Computed values

crystal & symmetry & case & functional & remark & result \\
\hline
monoclinic HfO2 & P21/c & In on Hf's site next to interstitial H & r2SCAN & - & metastable E(0/-1) - E$_{VBM}$ 4.75 eV; metastable E(-1/-2) - E$_{VBM}$ 2.35 eV \\
monoclinic ZrO$_2$ & P2$_1$/c & magnesium–nitrogen defect pair ($\mathrm{Mg_{Zr}}$–$\mathrm{N_{O}}$) & r2SCAN & Mg_Zr–N_O(+5) has rearranged away from the named sites; Mg_Zr–N_O(+5) may not be converged & metastable E(+5/+4) - E$_{VBM}$ 1.05 eV \\